Compound & Symmetry & System & Method & Remark & Result \\
\hline
D019 Ti3In & P63/mmc, No. 194 & at 600 K & r2SCAN meta-GGA & metallic, and in good metals electrons carry most of the heat; by r2SCAN, their part is 10 W/(m K) at 300 K; the lattice part leaves out scattering by electrons, so may be too high & κ_lat 4.5 W/m·K; lattice thermal conductivity κ_pure of isotopically pure material 4.6 W/m·K; lattice thermal conductivity κL for 100 nm grains 3.7 W/m·K; lattice heat diffusivity 2.0 mm²/s; CV 2.27 MJ/(m³ K); mode-heat-capacity-weighted average anharmonic linewidth as a percentage of frequency 1.5 \\
orthorhombic CsTaWO6 & Imma, No. 74 & - & r2SCAN meta-GGA & has imaginary modes & most imaginary phonon frequency -152 cm-1; frequency of the highest phonon mode 959 cm-1 \\
orthorhombic Sr2MgP2 & Cmc21, No. 36 & - & r2SCAN meta-GGA & signs depend on the cell's orientation & second-order non-linear optical coefficient d32 -5.49 pm/V; second-order non-linear optical coefficient d31 -0.92 pm/V; second-order non-linear optical coefficient d33 0.49 pm/V \\
monoclinic SrAgScS3 & P21/m, No. 11 & - & r2SCAN meta-GGA & - & constant-volume specific heat (Cv, 298 K) 0.414 J/(g K) \\
chalcopyrite AgGaSe2 & - & - & r²SCAN + SOC & The undoped crystal's own electrons and holes change the coefficient by 10 μV/K or more up to 10¹⁸ per cm³ at 900 K, and the second set's often at heavier doping and lower temperature too. Those values hang on the gap, and on giving electrons and holes the same relaxation time. r2SCAN usually makes a gap too narrow. HSE06 gives these bands a gap of 1.41 eV & Seebeck coefficient S of the undoped material at 600 K -522 uV/K; Seebeck coefficient S of the undoped material at 900 K -364 uV/K \\
orthorhombic PbZrO3 & Imma, No. 74 & - & r2SCAN meta-GGA & has imaginary modes; without LO-TO splitting & ω_max(Γ) 776 cm-1 \\
Dy2O2(CN2) & P-3m1 & - & r2SCAN meta-GGA & - & highest LO frequency of the IR-active modes 2230 cm-1 \\
orthorhombic Sr2ZnSbP & Cmc21, No. 36 & - & r²SCAN+rVV10 and r²SCAN & - & centre of the most intense infrared absorption band 209 cm-1; absolute infrared intensity of the most intense band 424 km/mol; sum of IR intensities 1744 km/mol; highest LO frequency of the IR-active modes 332 cm-1 \\
monoclinic Hf2TiS6 & C2/m, No. 12 & - & r²SCAN + SOC & The undoped crystal's own electrons and holes change the coefficient by 10 μV/K or more up to 10¹⁸ per cm³ at 600 K and up to 10¹⁹ at 900 K, and the second set's often at heavier doping and lower temperature too. Those values hang on the gap, and on giving electrons and holes the same relaxation time. r2SCAN usually makes a gap too narrow. HSE06 gives these bands a gap of 1.28 eV & intrinsic carrier density at 600 K 2.9e+17 cm^-3; intrinsic carrier density at 900 K 5.1e+18 cm^-3 \\
triclinic C4H5ON2I & P-1, No. 2 & hole-type charge carriers & HSE06 + SOC & - & thermopower S with 1e+18 carriers/cm³ at 300 K 645 uV/K; thermopower S with 1e+19 carriers/cm³ at 300 K 447 uV/K; thermopower S with 1e+20 carriers/cm³ at 300 K 253 uV/K; thermopower S with 1e+21 carriers/cm³ at 300 K 84 uV/K \\
hexagonal CaP & P-62m, No. 189 & - & r2SCAN meta-GGA & signs depend on the cell's orientation & e11 coefficient -0.09 C/m² \\
tetragonal SmMnSbO & P4/nmm, No. 129 & at 300 K & r2SCAN meta-GGA & - & lattice thermal conductivity (κl) along [100] 7.4 W/m·K; κ_lat (b axis) 7.4 W/m·K; LTC along the c-axis 2.9 W/m·K \\